Task: estimate the DFT (r2SCAN) result for Nb5Co4Ge (Imma).
Answer: density ρ 8.81 g cm⁻³, ΔE vs. competing phases 71 meV atom⁻¹, cohesive energy of the solid 5.67 eV per atom and N(EF) 0.81 per eV per atom

Task: estimate the r2SCAN+U result for tetragonal CrTiMoO6 (#113).
Answer: density ρ 5.10 g cm⁻³ and ΔE vs. competing phases 13 meV atom⁻¹

Task: estimate the DFT (r2SCAN) result for monoclinic Li5MgNi2ScIrO10 (#5).
Answer: density ρ 5.30 g cm⁻³, ΔE vs. competing phases 55 meV atom⁻¹ and cohesive energy of the solid 4.91 eV per atom

Task: estimate the r2SCAN+rVV10 result for monoclinic RhSiSb (#4).
Answer: density ρ 7.24 g cm⁻³, ΔE vs. competing phases 73 meV atom⁻¹, cohesive energy of the solid 4.98 eV per atom and N(EF) 0.11 per eV per atom

Task: estimate the DFT (r2SCAN) result for cubic LuScVFe3 (#198).
Answer: density ρ 7.54 g cm⁻³, ΔE vs. competing phases 14 meV atom⁻¹, cohesive energy of the solid 4.61 eV per atom and N(EF) 0.38 per eV per atom

Task: estimate the DFT (r2SCAN) result for monoclinic KIn5S8 (#12).
Answer: density ρ 4.31 g cm⁻³, ΔE vs. competing phases -2 meV atom⁻¹ and cohesive energy of the solid 3.49 eV per atom

Q: What does r2SCAN+rVV10 give for orthorhombic Zn2Al2PN5 (#36)?
A: The density ρ is 4.56 g cm⁻³, the ΔE vs. competing phases is 23 meV atom⁻¹ and the cohesive energy of the solid is 4.85 eV per atom.

Q: What does DFT (r2SCAN) give for Pd2HfO6 (C2/m)?
A: The density ρ is 7.60 g cm⁻³, the ΔE vs. competing phases is 56 meV atom⁻¹ and the cohesive energy of the solid is 5.02 eV per atom.

Task: estimate the r2SCAN+U result for hexagonal Cu15CoFe2Sc18O39 (#189).
Answer: density ρ 4.54 g cm⁻³ and ΔE vs. competing phases 24 meV atom⁻¹

Q: What does r2SCAN+rVV10 give for tetragonal Pb3S (#129)?
A: The density ρ is 9.53 g cm⁻³, the ΔE vs. competing phases is 19 meV atom⁻¹, the cohesive energy of the solid is 3.41 eV per atom and the N(EF) is 0.28 per eV per atom.

Task: estimate the r2SCAN+rVV10 result for monoclinic CuRuO5 (#15).
Answer: density ρ 4.28 g cm⁻³, ΔE vs. competing phases 212 meV atom⁻¹, cohesive energy of the solid 4.17 eV per atom and N(EF) 0.33 per eV per atom

Task: estimate the r2SCAN+rVV10 result for monoclinic CuInSn2SiN4 (#14).
Answer: density ρ 6.07 g cm⁻³, ΔE vs. competing phases 135 meV atom⁻¹ and cohesive energy of the solid 4.45 eV per atom

Q: What does DFT (r2SCAN) give for rhombohedral Ni3TlBiS2 (#166)?
A: The density ρ is 8.78 g cm⁻³, the cohesive energy of the solid is 3.76 eV per atom and the N(EF) is 0.584 per eV per atom.

Q: What does r2SCAN+rVV10 give for monoclinic K2Pt3HfTe2S4 (#12)?
A: The density ρ is 6.87 g cm⁻³ and the cohesive energy of the solid is 4.61 eV per atom.

Q: What does r2SCAN+U give for Ca4TiO5 (R-3m)?
A: The density ρ is 3.66 g cm⁻³ and the ΔE vs. competing phases is 62 meV atom⁻¹.

Q: What does DFT (r2SCAN) give for orthorhombic BiInO3 (bismuth indate) (#36)?
A: The density ρ is 8.85 g cm⁻³, the ΔE vs. competing phases is 59 meV atom⁻¹ and the cohesive energy of the solid is 4.15 eV per atom.